Ga$_{4}$Mn$_{2}$Sc (I4/mmm, No. 139) by r2SCAN -> C$_{13}$ 20.93 GPa, C$_{33}$ 143.4 GPa, C$_{44}$ 40.76 GPa, largest atomic spin magnetic moment 3.343 Bohr magnetons, polycrystalline Poisson's ratio ν (Hill average) 0.199, polycrystalline longitudinal sound velocity 4.748 km/s
CrTa$_{2}$ (I4/mmm, No. 139) by HSE12 -> C$_{13}$ 140.9 GPa, C$_{33}$ 331.3 GPa, C$_{44}$ 28.82 GPa, polycrystalline Poisson's ratio ν (Hill average) 0.394, polycrystalline longitudinal sound velocity 4.425 km/s, polycrystalline shear wave velocity 1.851 km/s
INaO$_{2}$Sr$_{2}$ (R$\bar{3}$m, No. 166) by PBEsol -> C$_{13}$ 23.75 GPa, C$_{33}$ 88.56 GPa, C$_{44}$ 2.45 GPa, polycrystalline Poisson's ratio ν (Hill average) 0.392
BeMgS$_{4}$Zn$_{2}$ (I$\bar{4}$2m, No. 121) by PBEsol -> C$_{13}$ 62.89 GPa, C$_{33}$ 95.51 GPa, C$_{44}$ 47.10 GPa, polycrystalline Poisson's ratio ν (Hill average) 0.309, polycrystalline longitudinal sound velocity 6.105 km/s, polycrystalline shear wave velocity 3.210 km/s